DFT results

We ran AM05 on Ge incorporated on the Si sublattice (Ge_Si) (next to 2 Ni, 4 Pt and 5 Si) in platinum nickel silicide (PtNiSi2) (Pm) (8.33% Ge) and found that its density of states within about 0.4 eV of the Fermi level is 0.288 states/eV per atom.